According to RPBE on r2SCAN geometries, Cr on Si's site in ZrSi2 in Cmcm (the lowest of the inequivalent sites, rich limits set by the pure elements or spontaneous vacancies, ignoring other compounds) (remark: not checked against measurements) has a defect formation energy of dissolved Cr, Zr-rich chemical potentials, bulk Cr reference of 0.52 eV and a defect formation energy of dissolved Cr, Si-rich chemical potentials, bulk Cr reference of 1.35 eV.